Simulation summary

Task: estimate the DFT (r2SCAN) result for Pt2TiIn (space group Pmmn).
Answer: C11 284 GPa, C12 106 GPa, C13 153 GPa, C22 349 GPa, C23 115 GPa and C33 290 GPa